AlICl₂(100) surface (C2/m); r²SCAN+rVV10; surface energy γ: 0.1 J/m2
BaPd₂InSn(100) surface (P4/nmm); r²SCAN (remark: perhaps lowered by a distortion); surface energy γ: 0.8 J/m2
Cu2SiS3 (P21/c), (010) surface; r²SCAN; surface energy γ: 0.3 J/m2
Cr₈O₂₁(10-2) surface (P1); r²SCAN; surface energy γ: 0.4 J/m2
KPd₂Pb₂(310) surface (C2/m); r²SCAN; surface energy γ: 0.5 J/m2
YNi₅B₂(121) surface (Immm), non-spin-polarized; r²SCAN; surface energy γ: 2.0 J/m2
La₄Cu₂O(101) surface (I4/mmm); r²SCAN; surface energy γ: 0.9 J/m2
SrCu3As2 (C2/m), (201) surface; r²SCAN; surface energy γ: 0.8 J/m2
GdTaB₄(041) surface (Pbam); r²SCAN; surface energy γ: 2.3 J/m2
Mg4In5Al (P4/m), (100) surface; r²SCAN; surface energy γ: 0.6 J/m2
Sr₂Au₃Bi(110) surface (Fmmm); r²SCAN; surface energy γ: 0.5 J/m2
cadmium indium sulfide(311) surface (Fd-3m); r²SCAN (remark: may be polar); surface energy γ: 0.6 J/m2
Sc₂Co₂Al(011) surface (Immm); r²SCAN; surface energy γ: 1.8 J/m2
RbBi₂(111) surface (Fd-3m); r²SCAN+rVV10; surface energy γ: 0.4 J/m2
LaPd2Al2 (P4/nmm), (112) surface; r²SCAN; surface energy γ: 1.2 J/m2
Co₃Al₂Si(10-10) surface (P-3m1); r²SCAN; surface energy γ: 2.4 J/m2
Ti₃Sn₇O₂₀(100) surface (Cmmm); r²SCAN; surface energy γ: 1.1 J/m2
NdPd₂Sn₂(001) surface (P4/nmm); r²SCAN; surface energy γ: 1.2 J/m2
MgAl₂Te₄(100) surface (I-4); r²SCAN+rVV10; surface energy γ: 0.6 J/m2
GaAl2P3 (Cc), (010) surface; r²SCAN; surface energy γ: 1.0 J/m2
ordered Mg₀.₂₅Zn₀.₇₅Se(211) surface (P-43m); r²SCAN; surface energy γ: 0.7 J/m2
ordered Mg₀.₇₅Hg₀.₂₅Te(210) surface (P-43m); r²SCAN+rVV10; surface energy γ: 0.5 J/m2
Sr₃Pd₂(11-20) surface (R-3); r²SCAN+rVV10; surface energy γ: 0.7 J/m2
MgGa₂Te₄(103) surface (I-4); r²SCAN; surface energy γ: 0.4 J/m2
NiAs-type vanadium phosphide(10-10) surface; r²SCAN; surface energy γ: 1.6 J/m2
DyTcFe(001) surface (Imma); r²SCAN; surface energy γ: 1.9 J/m2
potassium hexaboride(111) surface (Pm-3m); r²SCAN; surface energy γ: 1.5 J/m2
Zr₅AlSn₂(111) surface (I4/mcm); r²SCAN; surface energy γ: 1.7 J/m2
ScTi₂Al₅(112) surface (P4/mmm); PBEsol; surface energy γ: 1.6 J/m2
GdRu₂Al₁₀(100) surface (Cmcm); r²SCAN; surface energy γ: 1.4 J/m2
SrTb₂O₄(100) surface (Pnma); r²SCAN; surface energy γ: 1.1 J/m2
Hf₂AuAl₃(10-11) surface (R-3m); r²SCAN; surface energy γ: 1.8 J/m2